{"formula": "CaCdF4", "sg": "I41/amd, No. 141", "xc": "r²SCAN, of the electrons alone, at long wavelengths", "birefringence": 0.002, "refr. index": 1.551}